Simulation summary

Compound; System; Theory; Remark; Result
bare Mo(110); reaction MoCp2H2 → MoH(C5H5)2* + H* (MoCp2H2 = bis(cyclopentadienyl)dihydridomolybdenum), 1.12 nm² cell, gas at 10 Pa; transition-state theory on rev-vdW-DF2//r2SCAN+rVV10; "this method missed its lab check on sticking probabilities; a lower path may exist; the product isn't quite the equation's; the saddle may be that of another motion"; log10 kr (reverse reaction, kr in s⁻¹) at 250 °C 3.0
a-Al2O3 with a surface OH coverage of 7.2 per nm²; reaction O-H* + HfI4 → O-HfI3* + HI, surface cell area 1.11 nm², p = 10 Pa; transition-state theory on rev-vdW-DF2//r2SCAN+rVV10; "this method missed its lab check on sticking probabilities; a higher saddle may lie on the way; a lower path may exist; one patch of a glass that a learned potential made; other bonds change too; the slab has a lower form"; "log10 kr (reverse reaction, kr in s⁻¹) at 250 °C 11.9; log10 of the reaction probability per impingement at T = 250 °C 0.0"
a-SiO2 with a surface OH coverage of 4.1 per nm²; reaction O-H* + AlCl3 → O-AlCl2* + HCl, surface cell area 1.45 nm², p = 10 Pa; transition-state theory on HSE06-D3(BJ)//r2SCAN+rVV10; "r2SCAN+rVV10 missed its lab check on sticking probabilities; one patch of a glass that a learned potential made; the slab has a lower form"; "log10 kr (reverse reaction, kr in s⁻¹) at 250 °C 12.1; log10 of the reaction probability per impingement at T = 250 °C 0.0"
amorphous HfO2 with 6.7 OH per nm²; reaction MoOF4 → MoOF3* + F*, 1.19 nm² cell, gas at 10 Pa; transition-state theory on optB88-vdW//r2SCAN+rVV10; "r2SCAN+rVV10 missed its lab check on sticking probabilities; a higher saddle may lie on the way; one patch of a glass that a learned potential made; other bonds change too"; log10 kr (reverse reaction, kr in s⁻¹) at 250 °C 7.5
clean W(110); "reaction MoCl5 → MoCl4* + Cl* at a full inhibitor layer of 2,2,6,6-tetramethyl-3,5-heptanedione (enol) (bound by Hthd → C11H19O2* + ½ H2; 1.3 per nm²), less one molecule per cell,, surface cell area 1.48 nm², p = 10 Pa"; transition-state theory on r2SCAN+rVV10; "not checked against measurements; an unconfirmed saddle; other bonds change too; with estimated vibrations"; log10 kr (reverse reaction, kr in s⁻¹) at 400 °C 6.2
bare TiN(100) surface; "reaction Mo(C6H6)2 → C12H11Mo* + H* (by C-H scission, on the surface's metal atoms) at a full inhibitor layer of bis(dimethylamino)dimethylsilane (bound by SiMe2(NMe2)2 → SiC4H12N* + C2H6N*; 1.1 per nm²), surface cell area 1.78 nm², p = 10 Pa"; transition-state theory on rev-vdW-DF2//r2SCAN+rVV10; "not checked against measurements; from a constrained structure, not a true saddle; with estimated vibrations"; log10 kr (reverse reaction, kr in s⁻¹) at 250 °C 10.6
clean Ru(0001); "reaction Ru(EtCp)2 → C14H17Ru* + H* (by C-H scission; Ru(EtCp)2 = bis(ethylcyclopentadienyl)ruthenium) at a full inhibitor layer of hexafluoroacetylacetone (enol) (bound by Hhfac → C5HO2F6* + ½ H2; 2.5 per nm²), less one molecule per cell,, surface cell area 1.57 nm², p = 10 Pa"; transition-state theory on r2SCAN+rVV10; "not checked against measurements; with estimated vibrations"; "log10 kr (reverse reaction, kr in s⁻¹) at 250 °C 9.4; log10 of the reaction probability per impingement at T = 250 °C 0.0"
amorphous Si2N2O with 1.7 NH2, 3.4 OH and 3.4 NH per nm²; reaction O-H* + BCl3 → O-BCl2* + HCl, 1.18 nm² cell, gas at 10 Pa; transition-state theory on HSE06-D3(BJ)//r2SCAN+rVV10; "r2SCAN+rVV10 missed its lab check on sticking probabilities; a lower path may exist; a proton moves first, over the path's highest saddle; its edge-sharing tetrahedra may be unusually reactive; one patch of a glass that a learned potential made; the adsorbed by-product has given its proton to another atom; the slab has a lower form"; log10 kr (reverse reaction, kr in s⁻¹) at 250 °C 10.0
amorphous Ta2O5 with 4.7 OH per nm²; reaction O-H* + MoO2Cl2 → O-MoO2Cl* + HCl, 1.27 nm² cell, gas at 10 Pa; transition-state theory on HSE06-D3(BJ)//r2SCAN+rVV10; "r2SCAN+rVV10 missed its lab check on sticking probabilities; a higher saddle may lie on the way; a lower path may exist; a proton moves first, over the path's highest saddle; one patch of a glass that a learned potential made; other bonds change too; the slab has a lower form; with estimated vibrations"; "log10 kr (reverse reaction, kr in s⁻¹) at 250 °C 12.3; log10 of the reaction probability per impingement at T = 250 °C 0.0"
amorphous Si3N4 substrate (NH2 density 4.3/nm², NH density 4.3/nm²) after HBr-eliminating chemisorption of the MoO2Br2 precursor on N-H* to give N-MoO2Br*; reaction MoO2Br* + H2 → MoHO2* + HBr, surface cell area 1.16 nm², p = 10 Pa; transition-state theory on optB88-vdW//r2SCAN+rVV10; "not checked against measurements; its edge-sharing tetrahedra may be unusually reactive; one patch of a glass that a learned potential made; the adsorbed by-product has given its proton to another atom; the precursor's own reaction is doubtful; the slab has a lower form"; "log10 kr (reverse reaction, kr in s⁻¹) at 250 °C 8.3; EA (Arrhenius) for volatile product desorption at 250 °C 0.65 eV; log10 of the desorption rate constant of the gaseous product in s⁻¹ at 250 °C 9.3"
clean Cu(111); "reaction [C11H19O2]* + Hf(NMe2)4 → NMe2* + [C11H19O2]Hf(NMe2)3* (Hf(NMe2)4 = tetrakis(dimethylamido)hafnium) at a full inhibitor layer of 2,2,6,6-tetramethyl-3,5-heptanedione (enol) (bound by Hthd → C11H19O2* + ½ H2; 1.3 per nm²), surface cell area 1.48 nm², p = 10 Pa"; transition-state theory on r2SCAN+rVV10; "not checked against measurements; a product has no bond to the surface, and might desorb; an unconfirmed saddle; with estimated vibrations"; log10 kr (reverse reaction, kr in s⁻¹) at 250 °C 5.7
clean (001) surface of C54-type TiSi2; "reaction [C4H9O3P]H* + HfCl4 → [C4H9O3P]HfCl3* + HCl at a full inhibitor layer of butylphosphonic acid (bound by BuPO3H2 → PC4H10O3* + H*; 3.8 per nm²), surface cell area 1.57 nm², p = 10 Pa"; transition-state theory on r2SCAN+rVV10; "not checked against measurements; a chelated product may be lower; the slab has a lower form; with estimated vibrations"; log10 kr (reverse reaction, kr in s⁻¹) at 250 °C 12.1